Computed values

crystal & space group & system & functional & result \\
\hline
BaAu2Al2 & P4/nmm & at 1 GPa & PBEsol & volume 22.0 Å^3/atom \\
Cd3HgSe4 & R3m & on the lattice of Cd3HgS4 & HSE06 & avg. NN distance r$_{NN}$ 2.553 angstrom; average Se-site bond length (4 nearest neighbors) 2.555 angstrom \\